Computed values

Al2Ti5N3 (R-3m), dilute Ta solute
functional: r2SCAN
solution energy of Ta: 0.00 eV
E_sol(Ta) at the solubility limit: 0.36 eV
ΔV_rel(Ta): 0.7 Å³

triclinic PtIr7N16 (P1)
functional: r2SCAN
elastic shear modulus: 212 GPa
elastic modulus (E): 531 GPa

monoclinic Ag2HgGeS4 (Pc)
functional: r2SCAN
electronic contribution to the dielectric constant from r2SCAN: 7.35

2H-BaMnO3 (P63/mmc)
functional: r2SCAN+U
total magnetic moment per atom: 0.0 Bohr magnetons per atom

LiTiSi2O6 clinopyroxene (C2/c)
functional: r2SCAN
remark: the magnetic order is undecided
max. atomic moment: 0.68 μ_B
saturation magnetisation μ_0M_s: 0.11 T

ZnSc2O4 spinel
functional: LDA
formation energy per atom: -3.2 eV/atom

orthorhombic Cu3PSe2S2 (Pmn21)
functional: HSE06
formation energy per atom: -0.3 eV/atom

monoclinic Ba2Y2O5 (C2/m), interstitial cobalt atom (Co_i)
functional: r2SCAN
remark: for that concentration alone, with the framework broken
binding energy of a single interstitial Co atom: -3.21 eV

tetragonal Tl2CdGeTe4 (I-42m)
functional: r2SCAN+rVV10
incompressibility: 27 GPa

Ag2BeGeSe4 (I-4)
functional: HSE06
calculated direct band gap: 1.74 eV
bandgap calculated with spin–orbit coupling (SOC): 1.68 eV
ρ: 5.51 g/cm3
energy relative to competing phases: 0 meV/atom

monoclinic NaSrYWO6(110) slab (P21)
functional: r2SCAN
surface energy: 1.1 J m⁻²

orthorhombic bismuth chromite
functional: r2SCAN+U+rVV10
incompressibility: 196 GPa

VB (R-3m)
functional: r2SCAN
calculated band gap: 0.0 eV
experimental value: VB (Cmcm): band gap = 0 eV (metallic, no gap)

monoclinic La2CuSi2 (C2/m)
functional: r2SCAN
volume: 23 Å^3/atom

Ba3SnS4 (Pm-3m)
functional: r2SCAN
formation energy per atom: -1.9 eV/atom

tetragonal AgIn2AsTe2 (I-4m2)
functional: r2SCAN+rVV10
elastic shear modulus: 17 GPa
elastic modulus (E): 45 GPa